{"compound": "hydroxylated monoclinic HfO2(-111), with 2.3 terminal OH and 2.3 bridging OH per nm²", "system": "C atom (in C12H30N4W; bonded to 3 H and C; 2.4 Å above the adsorbate-free surface's top heavy atom; one of 3 alike) of reacted W(NtBu)2(NMe2)2 (turned into C12H31N4OW (with OH from the slab, on Hf and O)), coverage 0.57 per nm²", "method": "PBEsol ΔSCF on r²SCAN+rVV10 geometries", "remark": "its lab check passed, but had no case like this; other products may be lower", "BE(C 1s) relative to E_vac of the surface prior to adsorption (single-line experimental calibration) [eV]": 289.31}
{"compound": "the aqueous cleavage of the Si-O bond of Si(OSi(OH)3)(OH)2-OSi(OH)3 (a cluster model of SiO2) by water (helped by H3PO4)", "system": "3 further explicit waters, etchant at 1 mol/L, an alternative to the lowest path found, associative path", "method": "r²SCAN-D4/SMD//B3LYP-D4", "remark": "this method missed its lab check", "activation free energy at 25 °C (largest rise from the reactants or any earlier minimum) [kJ/mol]": 74.7}
{"compound": "hydroxylated α-phase Al2O3(0001) at 15.3 bridging OH per nm²", "system": "reaction O-H* + Ta(NtBu)(NMe2)3 → O-Ta(NtBu)(NMe2)2* + HNMe2 (first ligand exchange), in-plane supercell area of 1.37 nm²", "method": "r²SCAN+rVV10", "change in zero-point energy from the adsorbed initial state to the transition state [eV]": -0.08, "ΔE_ZPE of the TS, referenced to infinitely separated reactants [eV]": -0.08, "zero-point vibrational energy (ZPVE) correction to the adsorption energy prior to reaction [eV]": 0.00}
{"compound": "N on Ge's site with added H near the interface of pseudomorphic Si0.5Ge0.5 on Si(001)", "system": "within Si0.5Ge0.5, 3.1 Å from interface no. 1", "method": "HSE06", "remark": "one site in one model; the passivant doesn't stay bonded at the defect; not checked against measurements", "H binding energy (positive if bound) relative to interstitial H 8.1 Å into Si0.5Ge0.5, Fermi level at the Si0.5Ge0.5 VBM [eV]": 1.66, "binding energy of H (positive for bound) referenced to the H interstitial 8.1 Å deep in Si0.5Ge0.5, EF at midgap of Si0.5Ge0.5 [eV]": 1.78}
{"compound": "a Si vacancy near the interface of Si2N2O on Si(001)", "system": "2.3 Å into the Si from interface 1, at a site bonded to 4 Si", "method": "HSE06", "remark": "one site in one model; one charge is only metastable; a nearby site is lower; a lower state of another sort isn't counted; not converged with the cell's size; this method missed its lab check; includes rebonding", "vertical transition level relative to the Si valence band maximum, q = -2 → -1 [eV]": 0.84, "relaxation energy after the vertical transition from charge -2 to -1 [eV]": 0.34, "ΔQ (-1/-2) [amu^½ Å]": 5.2}
{"compound": "In-Ga-Zn oxide (amorphous, 5:1:3 metal atomic ratio)", "system": "O atom (of those within 4 Å) whose 1s level changes most at an O vacancy holding one H (charge -1; with two electrons trapped on metals)", "method": "HSE06 on r²SCAN geometries", "remark": "such values missed their lab check; a learned potential made the glass; most sites may ionize in a larger cell; most sites are probably less stable than at charge +1", "18-site mean of the magnitude of C_Q = eQV_zz/h for O-17 [MHz]": 3.75, "smallest magnitude of C_Q = e²qQ/h for ¹⁷O among 18 sites [MHz]": 1.99, "maximum absolute nuclear quadrupole coupling constant C_Q of oxygen-17 among 18 sites [MHz]": 6.52, "1σ dispersion in the magnitude of C_Q (e²qQ/h) for ¹⁷O over 18 sites [MHz]": 1.26, "unsigned ¹⁷O QCC (C_Q), avg. of the 4 O(2 In, 2 Zn) sites [MHz]": 3.16, "average of abs(C_Q) for oxygen-17 over the 3 sites where it is bound to 1 In, 1 Ga and 1 Zn [MHz]": 5.20}
{"compound": "elementary step CH2CHCH2* → CH2CCH2* + H* on NiSi2(111) (Si termination) with CH3 pre-adsorbed at 5.2 per nm²", "system": "in-plane cell area 1.15 nm²", "method": "harmonic transition-state theory on optB88-vdW//rev-vdW-DF2", "remark": "the same calculation in rev-vdW-DF2 missed its lab check on clean surfaces' barriers", "log10 of the forward rate constant in s⁻¹ at 200 °C": -2.2, "log10 of the forward rate constant in s⁻¹ at 300 °C": 0.3, "log10 of the forward rate constant in s⁻¹ at 400 °C": 2.0, "log10 of the reverse reaction rate per site in s⁻¹ at unit coverages and 300 °C": 4.0}
{"compound": "scandium trialuminide (Al3Sc)", "space_group": "Pm-3m", "system": "silicon on a scandium site at an antiphase domain boundary lying on (111), shift vector (1/2)[1-10], taking its bulk site as zero", "method": "RPBE on rescaled r²SCAN geometries (VASP)", "remark": "not checked against measurements; the reference site may not be converged", "site energy ΔE with a coordination shell of 11 Al and 1 Sc, 1.2 Å from the central plane of the planar defect [eV]": -0.844, "E_seg (3.5 Å from the fault midplane, coordinated by 12 Al) [eV]": -0.247}
{"compound": "elementary step H2O* ⟶ OH* + H* on a Ru(0001) surface precovered with 2,4-dimethylpentadienyl (C7H11) at 1.3 nm⁻²", "system": "1.59 nm² cell, dmpd: 2,4-dimethylpentadienyl", "method": "rev-vdW-DF2", "remark": "this method missed its lab check on clean surfaces' barriers", "forward activation barrier from the adsorbed reactant [eV]": 0.64, "reverse barrier referenced to the products adsorbed separately [eV]": 1.08}
{"compound": "P21/c Hf0.5Zr0.5O2 with 6.25% of the cations replaced by Tb, charge-balanced by O vacancies at 1.56% site concentration", "system": "fully relaxed Hf15Zr15Tb2O63 supercell, one special quasi-random structure", "method": "r²SCAN+rVV10", "remark": "not checked against measurements", "Hill bulk modulus, BH [GPa]": 190, "G_VRH [GPa]": 91}
{"compound": "N2O adsorbed on the Ir(111) surface precovered with 2.9 × 10^14 PF3/cm²", "system": "in-plane cell area 1.03 nm²", "method": "rev-vdW-DF2", "remark": "this method missed its lab check on clean surfaces", "adsorption energy (negative values indicate binding) [eV]": -0.64, "adsorption energy difference from the bare surface (positive if weaker) [eV]": -0.07}
{"compound": "InAs:Sn (F-43m, [Sn] = 1.1×10²¹ cm⁻³, 6.25% of the As sublattice)", "system": "non-SOC calculation, ordered array of charge-neutral dopants, undoped r2SCAN+rVV10 cell parameters", "method": "LAK on r²SCAN geometries", "remark": "not checked against measurements", "dopant-induced energy shift of the lowest-lying state split from the valence-band edge [eV]": -0.535, "SW of the lowest VBM sublevel [%]": 21, "ΔE on doping of the 2nd-lowest split VBM level [eV]": 0.335, "spectral weight (SW) of the second lowest of the levels split from the top of the valence band [%]": 77}